Computed values

Task: estimate the DFT (r2SCAN) result for MgMn4CoNi4 (R-3m).
Answer: volume per atom 12.4 Å³ per atom

Q: What does r2SCAN+rVV10 give for Al3PS3 (R-3m)?
A: The volume per atom is 18.2 Å³ per atom.

Q: What does DFT (r2SCAN) give for NiFeTa4B4 (P4/mnc, no. 128)?
A: The magnetization μ_0M (r2SCAN) is 0.00 T.

Q: What does DFT-PBE give for CoK2Cl6 (Fm-3m, no. 225)?
A: The mass per unit volume is 2.46 g cm⁻³, the energy above the convex hull of competing phases is -12 meV/atom, the cohesive energy (E_coh) is 2.90 eV/atom and the density of states at the Fermi level is 0.64 per eV per atom.